{"formula": "Y4As3", "sg": "R-3m", "case": "(01-15) surface", "xc": "r2SCAN", "surface energy [J m-2]": 0.82}
{"formula": "Mg2O3Zn", "sg": "P-3m1", "xc": "r²SCAN, of the electrons alone, at long wavelengths", "refraction index": 1.859, "optical birefringence": 0.018}
{"formula": "Ga7Te10", "sg": "R32", "case": "P on Te's site", "xc": "r²SCAN+rVV10, against HSE06's band edges", "donor energy level below the bottom of the conduction band [eV]": 1.24, "defect acceptor level above the valence band edge [eV]": 0.34, "energy separation between the deepest defect level and the nearest band edge [eV]": 0.34}
{"formula": "BMn2O4", "sg": "P2_1/c", "xc": "r²SCAN+U", "incompressibility [GPa]": 139}
{"formula": "defect chalcopyrite Al2CdTe4", "xc": "HSE06+D3", "theoretical minimum direct band gap [eV]": 2.66, "theoretical band-gap energy (incl. SOC) [eV]": 2.17, "crystallographic density Dx [g cm⁻³]": 5.23, "E_compound − E_competing phases [meV atom⁻¹]": -25, "measured": "density 5.1 g/cm³ (defect chalcopyrite, structure assignment uncertain)"}
{"formula": "tetragonal Mn2B", "sg": "I4/mcm", "case": "(110) surface", "xc": "r2SCAN", "remark": "on the second side of (110), next to Mn", "EFS(H2O dissociation, adjacent fragments, r²SCAN) [eV]": -1.99}
{"formula": "ordered Hg0.5Cd0.5Te", "sg": "P-4m2", "case": "interstitial S atom (S_i)", "xc": "r2SCAN", "binding energy of an extra sulfur atom to the host lattice [eV]": -0.94, "volume occupied by a single inserted S atom [Å^3]": 20.3, "net cell magnetic moment change ΔM for one added S atom [μ_B]": 0.00}
{"formula": "In24MnS36Si11", "sg": "P1", "xc": "r²SCAN+rVV10", "remark": "the magnetic order is undecided", "maximum local moment m_max [μ_B]": 4.15, "saturation magnetisation μ_0M_s [T]": 0.03, "energy change from FM to the most stable non-FM ordering [meV per magnetic atom]": 0.0}